formula & space group & system & theory & remark & result \\
\hline
SnS & - & free-standing 2D crystal & r²SCAN & doubtful: it relaxed to a cell whose proportions differ from the given one's by over 8% & harmonic mean of the directional hole effective masses 0.907 mₑ \\
ordered In$_{0.5}$Al$_{0.5}$Sb & P3m1, no. 156 & - & DFT-LDA & - & harmonic mean of the directional hole effective masses 0.068 mₑ \\
CdLi$_2$SiO$_4$ & C2/m, no. 12 & +1.2% (001) biaxial strain & GGA-PBE & - & harmonic mean of the directional hole effective masses 1.326 mₑ; E$_{strained}$ − E$_{unstrained}$ 1.798 meV per atom; mean biaxial stress (tension positive) 2.319 GPa \\
AlBiSc$_2$O$_6$ & R3, no. 146 & - & GGA-PBE & - & harmonic mean of the directional hole effective masses 3.567 mₑ \\
rock-salt AgCl & - & +0.8% (111) biaxial strain & PBE+D3(BJ) & doubtful & harmonic mean of the directional hole effective masses 0.686 mₑ \\
AlB$_3$N$_4$ & Imm2, no. 44 & under an applied pressure of 3 GPa & rev-vdW-DF2 & doubtful & harmonic mean of the directional hole effective masses 1.128 mₑ \\
Al2PAs & R3m & -3% biaxial strain in the (0001) plane, other dimensions held & GGA-PBE & - & harmonic mean of the directional hole effective masses 0.327 mₑ; E$_{strained}$ − E$_{unstrained}$ 24.73 meV per atom; mean biaxial stress (tension positive) -6.310 GPa \\
ZnSiO$_3$ & Cm, no. 8 & -2% (001) biaxial strain & GGA-PBEsol & doubtful & harmonic mean of the directional hole effective masses 1.426 mₑ \\